According to PBEsol, the band of the Si-H stretch of SiH bonded to four Si (one mode per cell) at the reacting site after the step SnH4(g) → SnH3* + H* (at an adatom and the nearest rest atom (bare Si and bare Si)) on clean Si(111)-2×2 with adatoms (cell area 1.5 nm²) (remark: not checked against measurements; the product may have lower forms; rough, from few k-points) has an in-plane infrared intensity I_x + I_y per cell of 0.7 km/mol. At the r2SCAN+rVV10 level, the band of the antisymmetric C-H stretch of CH3 bonded to Si (6 modes per cell) at the reacting site after the step O-H* + SiMe3(OEt) → O-SiMe3* + EtOH on a-SiO2 surface at a coverage of 4.1 OH/nm² (cell area 1.5 nm²) (remark: not checked against measurements; one small patch, and a learned potential made the glass; the product may have lower forms) shows an out-of-plane IR intensity per cell of 11 km/mol.